## bismuth monoiodide (space group Pm3̄m)
PBE+D3(BJ) results
density ρ: 8.859 g/cm3
average nearest-neighbor distance: 3.445 angstrom
a-axis lattice constant: 3.978 angstrom
shortest interatomic distance involving Bi: 3.445 angstrom